{"compound": "amorphous InGaZnO4 of low density (5.53 g/cm³)", "system": "Ga atom (neighbours O at 1.80, 1.82 and 1.85 Å; nearest metal In at 2.99 Å; 2.03 Å from the defect) at an O vacancy (charge +1; the missing O was bonded to 3 In and 1 Ga; nearest metals In at 1.7 Å, Ga at 2.0 Å, In at 2.5 Å, In at 2.5 Å and Zn at 3.3 Å)", "method": "LAK on r2SCAN geometries", "remark": "a learned potential made the glass; this form is never the stable one in HSE06", "l = 0 component of the spin population in the atom's PAW augmentation sphere [electrons]": 0.035, "p-orbital spin population in the atom's PAW sphere [electrons]": 0.061, "d-orbital spin population in the atom's PAW sphere [electrons]": 0.015}